DFT results

V_O + N near the interface of a-ZrO2 on a-Al2O3, at a depth of 0.1 Å in amorphous Al2O3 from interface 1 | r²SCAN (remark: one site in one model; includes a wider rearrangement of the stack; the same calculation in HSE06 missed its lab check) | Fermi level above the amorphous ZrO2 VBM at which charge states +1 and -1 have equal formation energy 1.65 eV